Simulation summary

TaWS2Se2, isolated sheet by GGA-PBEsol (remark: doubtful: it includes the strain energy of another functional's geometry) → E_form -0.80 eV/atom
Pb3Si7 (#160) by r²SCAN → E_form 0.35 eV/atom
WNbP2Cl2 (#187) by GGA-PBEsol (remark: doubtful: it includes the strain energy of another functional's geometry) → E_form -0.12 eV/atom
α-quartz GeO2 (P3221) by SevenNet-l3i5 (machine-learned potential) → E_form -1.61 eV/atom [experiment: formation enthalpy = -131.7 kcal/mol, or -1.904 eV/atom (quartz type)]
FeRuTi2 (#123) by RPBE (remark: doubtful: it includes the strain energy of another functional's geometry) → E_form -0.49 eV/atom
CsH2SbO4 (P21) by PBE+D3(BJ) → E_form -1.18 eV/atom
LaAlGe (I41md) by r²SCAN+SOC → E_form -0.81 eV/atom
ordered InTe0.5S0.5 (#123) by PET-OMAD-S (machine-learned potential) → E_form -0.31 eV/atom
Ni2PtCoSi4 (#6) by r²SCAN → E_form -0.54 eV/atom
Sr3GeSe (#156) by r²SCAN → E_form -1.04 eV/atom
AlScN2 (C2/m) by revPBE → E_form -1.30 eV/atom
Li2SbBiO6 (#146) by GGA-PBEsol → E_form -1.48 eV/atom
PAs (#160) by r²SCAN+rVV10 (remark: doubtful: it includes the strain energy of another functional's geometry) → E_form 0.08 eV/atom
chromite (FeCr2O4) by LDA (remark: doubtful: it includes the strain energy of another functional's geometry) → E_form -1.99 eV/atom [experiment: formation enthalpy = -1446 kJ/mol (298 K)]
ordered Sc0.75Al0.25N (#166) by PET-OMat-S (machine-learned potential) → E_form -1.74 eV/atom
Mo3Hf3CN5 (#156) by MACE-MPA-0 (machine-learned potential) → E_form -0.93 eV/atom